DFT results

Task: estimate the PBEsol result for Cu2MgCl4 (space group Aem2) (at a pressure of 1 GPa).
Answer: longest distance from Mg to its first shell of neighbours 2.360 Å and change in volume -4.081 %